Computed values

PW91 gives IrK4O4 [I4/m] a calculated band gap of 0.40 eV.

LDA predicts that ordered Si2.5Ge0.5C [P-42m] (remark: doubtful: the cell and its end members may not have kept one structure) has an energy of mixing from Si5Ge3 and Si5C3 in the P-43m structure of 154.9 meV/atom.

PBE gives an Y3C2I(11-20) slab [P-3m1] (slab thickness = 7.5 Å) a mean distance to the nearest neighbour of 2.458 Å, a distance between the film's outermost nuclei of 6.633 Å and a shortest distance between two atoms of 2.223 Å.

PBE0@PBE predicts that a polar orthorhombic ZrO2(100) slab (slab thickness = 7.9 Å) (remark: doubtful: a label or description may not fit the structure that was computed) has an electron affinity of 2.66 eV. Experiment gives ZrO2 (phase not stated) an electron affinity of 2.5 eV.

PBEsol gives Fe9MnTi2N3 [P-3m1] (remark: doubtful) a density of states within about 0.4 eV of the Fermi level of 0.941 states/eV per atom, a spin polarisation near the Fermi level of 26.85 %, a largest spin moment on one atom of 3.529 μB and an energy of mixing from MnFe3N and TiFe3N in the Pm-3m structure of -12.94 meV/atom.

PBE gives a NiCoSi4(101) slab [P4/mmm] (slab thickness = 12.4 Å) a mean distance to the nearest neighbour of 2.313 Å, a distance between the film's outermost nuclei of 10.79 Å and a shortest distance between two atoms of 2.281 Å.

PBEsol gives a PdCo(11-20) slab [R-3m] (slab thickness = 6.6 Å) a work function of 4.62 eV.

r2SCAN predicts that a SnMgCS(11-20) slab [R3m] (slab thickness = 3.8 Å) (remark: doubtful: it includes the strain energy of another functional's geometry) has a surface energy of 0.56 J/m².